DFT results

Calculations on the neutral point defect V_Co in CoPt2Ni (Pmm2) (32-atom supercell) with DFT-PBEsol yield a density of states N(E) averaged over approximately EF ± 0.4 eV of 1.295 states/eV per atom, a DOS spin polarization near EF of -42.51 %, a net magnetic moment of the simulation cell (spin only) of 24.64 μ_B and a largest single-site spin moment (m_max) of 1.965 μ_B.